First-principles data

gaseous Sc(OMe)3, name: trimethoxoscandium by ωB97M-V without VV10//ωB97X-D3(BJ) -> dipole moment 0.01 D
gaseous SiH2(CH3)2 by PBE0-D3(BJ) -> dipole moment 0.80 D, HOMO energy -8.81 eV, computed HOMO-LUMO gap 8.65 eV, zero-point energy 236.2 kJ/mol, standard entropy at 298 K 297 J/(mol K)
gaseous TiH(N(CH3)2)3 by ωB97X-D3(BJ) -> dipole moment 1.98 D
isolated neutral Ne–Cd atom pair, sign convention: + for a positive Cd end, state: lowest found by scalar-relativistic r²SCAN -> dipole moment (0.5 Å apart) -0.42 D, dipole moment (0.6 Å apart) -0.88 D, dipole moment (0.7 Å apart) -1.39 D, dipole moment (0.8 Å apart) -1.40 D, dipole moment (0.9 Å apart) -1.32 D, dipole moment (1 Å apart) -4.84 D